compound, space group, system, theory, remark, defect formation energy [eV]
BaCo2Ga9, "P6/mmm, No. 191", "neutral H in an interstitial position (H_{i}), pure-element reservoirs, 24-atom supercell", MACE-MPA-0 (machine-learned potential), -, 0.32
Sr2Cu4ZnSi3, P-4m2, "neutral Cu interstitial, 30-atom cell, from the pure elements", SevenNet-l3i5 (machine-learned potential), -, 1.12
Ga4NP2Sb, Pmm2, "neutral Sb vacancy, 32-atom cell, from the pure elements", WC, doubtful: it includes the strain energy of another functional's geometry, -0.32
La2Ir4CuGa3, "P-4m2, No. 115", "neutral Ir vacancy (V_{Ir}) (site 2 of 3), pure-element reservoirs, 30-atom supercell", r²SCAN+D3(BJ)-ATM, -, 1.51
Y3Al2, P4/mbm, "neutral Y vacancy (4-fold site), 30-atom cell, Al-rich", mBEEF, doubtful: it includes the strain energy of another functional's geometry, 1.54
SnGeO4, "C2/m, No. 12", "neutral O vacancy (V_{O}) (next to 1 Ge and 2 Sn), pure-element reservoirs, 36-atom supercell", HSE06, -, 4.34
Hf3GaN, Cmcm, "neutral Hf interstitial, 30-atom cell, from the pure elements", r2SCAN, -, 6.62
PtAuGa2, "P-3m1, No. 164", "neutral Ga vacancy (V_{Ga}), pure-element reservoirs, 36-atom supercell", r2SCAN, -, 1.43
Pt5NiAl9, "P3m1, No. 156", "neutral Al vacancy (V_{Al}) (site 4 of 9), pure-element reservoirs, 45-atom supercell", r2SCAN, -, 2.38
In6GaSb7, "P1, No. 1", "neutral Ga self-interstitial (Ga_{i}), pure-element reservoirs, 28-atom supercell", optB88-vdW, doubtful: it includes the strain energy of another functional's geometry, 1.31
Ti3CrAl2C2, "P3m1, No. 156", "neutral Ti vacancy (V_{Ti}) (site 1 of 3), pure-element reservoirs, 32-atom supercell", vdW-DF, doubtful: it includes the strain energy of another functional's geometry, 3.96
CaRh6Ge3Sb, "P-6m2, No. 187", "neutral B in an interstitial position (B_{i}), pure-element reservoirs, 33-atom supercell", r2SCAN, -, 1.16
Ba2RhIr3Sn4, "P-4m2, No. 115", "neutral Sn vacancy (V_{Sn}) (site 3 of 3), pure-element reservoirs, 30-atom supercell", HSE06, doubtful: it includes the strain energy of another functional's geometry, 3.30
LaPbSbO6, "P312, No. 149", "neutral O vacancy (V_{O}), pure-element reservoirs, 27-atom supercell", r²SCAN+rVV10, doubtful: it includes the strain energy of another functional's geometry, 2.80
Sc5Sn3, "P63/mcm, No. 193", "neutral Sn vacancy (V_{Sn}), 32-atom simulation cell, Sn-rich chemical potentials", OFR2, doubtful: it includes the strain energy of another functional's geometry, 3.56
Ti2Zr2MoC5, "R3m, No. 160", "neutral C vacancy (V_{C}) (site 5 of 5), pure-element reservoirs, 40-atom supercell", PET-OMAD-S (machine-learned potential), -, -0.09
SrTiF5, "C2/c, No. 15", "neutral F self-interstitial (F_{i}), pure-element reservoirs, 28-atom supercell", SevenNet-l3i5 (machine-learned potential), -, -3.82
In3GaSe2S2, "P3m1, No. 156", "neutral In vacancy (V_{In}) (site 5 of 6), pure-element reservoirs, 48-atom supercell", HSE06+D3(BJ), doubtful: it includes the strain energy of another functional's geometry, 3.94
In4NP3, "Pmm2, No. 25", "neutral In vacancy (V_{In}) (next to 1 N), pure-element reservoirs, 32-atom supercell", PET-OMat-S (machine-learned potential), -, 3.98
HfTiMoCu, "P4mm, No. 99", "neutral Mo on the Hf site (Mo_{Hf}), pure-element reservoirs, 32-atom supercell", PBEsol, -, 0.63
Sn2Ge5C, "Pm, No. 6", "neutral Ge vacancy (V_{Ge}) (site 4 of 5), pure-element reservoirs, 32-atom supercell", PBEsol, doubtful: a label or description may not fit the structure that was computed, 0.15
TaCuGe2, P4/nmm, "neutral B interstitial, 32-atom cell, from the pure elements", r²SCAN+SOC, doubtful: it includes the strain energy of another functional's geometry, 2.31
Ga4P3Sb, "R3m, No. 160", "neutral P vacancy (V_{P}) (site 2 of 3), pure-element reservoirs, 32-atom supercell", PET-OMat-S (machine-learned potential), -, 3.04
HfGe4SiN8, "R3m, No. 160", "neutral Ge vacancy (V_{Ge}) (6-fold site), pure-element reservoirs, 28-atom supercell", HSE06, doubtful: it includes the strain energy of another functional's geometry, 7.62